{"compound": "La2Co5B4", "space_group": "Fmmm", "system": "Pt_{Co} (site 1 of 3), 1 out of 15", "method": "r²SCAN", "ΔE_sub [eV]": -0.94}
{"compound": "TlSe-type In0.5Ga0.5Te", "system": "Rh_{Ga}, 1 out of 8", "method": "WC", "remark": "doubtful: it includes the strain energy of another functional's geometry", "ΔE_sub [eV]": 1.80}